Computed values

formula; space group; case; functional; remark; result; experiment
FeCaF4; I4/mcm; -; PBEsol; doubtful: the gap is so narrow that the bands may be crossed or inverted; theoretical energy band gap 0.1 eV; -
MoCeBa2S6; P4/mmm; -; PBE; -; "spin polarization P close to the Fermi level 42.83 %; largest on-site spin moment 0.882 Bohr magnetons"; -
HfTa2Nb2N5; I4/mmm; -; PET-OMAD-S (machine-learned potential); without LO-TO splitting; top zone-centre optical mode 632 cm⁻¹; -
PdZnO2; Pmna; (010) biaxial strain, ε = -1%; HSE06@PBE; -; theoretical smallest direct gap 2.841 eV; -
Al5CoNbTi; P4/mmm; -; SevenNet-l3i5 (machine-learned potential); -; V/N 15 Å³ per atom; -
PbBiAsI2; P-6m2; -; rVV10; -; ΔE_f -0.3 eV per atom; -
Ni3PtGe2Si2; Pm; -; AM05; -; N(E) within ~0.2 eV of E_F 0.295 states/eV per atom; -
SrSi2; R-3m; -; LDA; without LO-TO splitting; top zone-centre optical mode 442 cm⁻¹; -
Na3P; Fm-3m; -; HSEsol; -; theoretical smallest direct gap 1.314 eV; -
CaH2; P42/nmc; at 16 GPa; PBE+D3(BJ); -; theoretical energy band gap 0.0 eV; -
TiHfS4; P-3m1; +2.4% axial strain along [0001] at fixed cross-section; r2SCAN+rVV10; -; lowest zone-centre optic mode frequency (negative when imaginary) 26.78 cm⁻¹; -
Mo3W2Nb; C2/m; (010) biaxial strain, ε = +0.8%; PET-MAD-S 1.6 (machine-learned potential); -; "E_strained − E_unstrained 2.188 meV atom⁻¹; half-trace of the in-plane stress tensor (compression negative) 2.649 GPa"; -
GeSnSTe; P4/mmm; at 8 GPa; r²SCAN; -; volume strain ε_V -11.12 %; -
rutile TiO2; P42/mnm; [100], [001] shear strain component = +0.75%; PW91; doubtful; average electron effective mass 0.82 m0; unstrained TiO2 (anatase, I41/amd): electron mass 1 m_e (single crystal)
YInN2; R-3m; on the lattice of ScInN2; PBEsol; -; lowest zone-centre optic mode frequency (negative when imaginary) 142.3 cm⁻¹; -
InCuO; P2/c; +4.5% uniaxial strain along [100]; MACE-MPA-0 (machine-learned potential); doubtful: it relaxed to a cell whose proportions differ from the given one's by over 8%; V/N 18 Å³ per atom; -
InAlSc2Y2P6; P2/m; -; MACE-MPA-0 (machine-learned potential); -; V/N 20 Å³ per atom; -
ZnHgS2; P63mc; under uniaxial strain of +1.6% in the [11-20] direction; PBEsol; -; theoretical smallest direct gap 0.338 eV; -
Si5C4Ge; P3m1; -; LDA; -; N(E) within ~0.2 eV of E_F 0.186 states/eV per atom; -
TiSi2GeO8; P-1; at 16 GPa; r²SCAN; doubtful; average electron effective mass 2.29 m0; -
Zn6Hg2S7Se; P3m1; -; SevenNet-0 (machine-learned potential); -; V/N 22 Å³ per atom; -
ZrHf2S6; P-3m1; -; PET-OMAD-S+D3(BJ) (machine-learned potential); -; V/N 20 Å³ per atom; -
W3Mo5; Cmm2; +3.6% uniaxial strain along [100]; PBEsol; -; "N(E) within ~0.2 eV of E_F 0.630 states/eV per atom; E_strained − E_unstrained 22.47 meV atom⁻¹; uniaxial stress (+ tensile, − compressive) 13.14 GPa"; -
Ru3W2; Fmmm; lattice parameters set to W2Mo3 values; r²SCAN; -; N(E) within ~0.2 eV of E_F 1.433 states/eV per atom; -